Calculated properties

TiAuAl(110) surface (I4mm), 10.4 Å thick film by HSE06 => work function Φ 4.33 eV
HfPtNiZn (I-4m2) by PBEsol => electronic DOS in a window of about ±0.2 eV centered on the Fermi energy 0.401 states/eV per atom, ⟨vF⟩ 2.650 10⁵ m/s, G_VRH 47.93 GPa, polycrystalline Young's modulus (Hill) 132.4 GPa, C11 200.4 GPa, C12 174.6 GPa
MoTlOCl₄ (C2) by MS-PBEl (remark: doubtful) => average electron effective mass 1.39 m_e
Cd₂HgSeTe₂ (P3m1), neutral V_Cd (next to 4 Se), 36-atom host supercell by r²SCAN (remark: doubtful: the moment doesn't fit the electron count, so bands are partly filled on this k-mesh) => net spin magnetic moment per cell 0.939 μ_B, maximum atom-resolved spin moment 0.128 μ_B
NiB (I41/amd), (110) surface, 6.2 Å film by r²SCAN+rVV10 => work function Φ 5.45 eV
B11 TiAu(100) surface (P4/nmm), 9.9 Å thick film by LDA (remark: doubtful: it includes the strain energy of another functional's geometry) => specific surface energy 2.20 J/m^2
La₂Pd₂Ge, (100) film, film thickness ~11 Å, plane indexed on the ordered lattice by HSE06 => electronic DOS in a window of about ±0.2 eV centered on the Fermi energy 0.382 states/eV per atom
Pt₃Si(010) surface (C2/m), 7.8 Å thick film by r²SCAN+SOC => work function Φ 5.11 eV
Sr₁₄CaMg (P4/mmm), neutral Hᵢ, 32-atom host supercell by OFR2 => electronic DOS in a window of about ±0.4 eV centered on the Fermi energy 1.234 states/eV per atom
CuAl7 (Cm), Pb substituting for Al (next to 8 Al and 4 Cu), 1 in 42 by HSE06 => substitution energy 1.37 eV
cubic double perovskite strontium gallium tantalate, neutral V_O, supercell size: 40 atoms, reference: pure elements by HSE06 (remark: doubtful: it includes the strain energy of another functional's geometry) => formation enthalpy 5.65 eV
SrLa₄Pt₄, (100) film, around 10 Å in thickness, indices relative to the ordered structure's axes, outermost La exchanged for Y by PBEsol => work function Φ 3.23 eV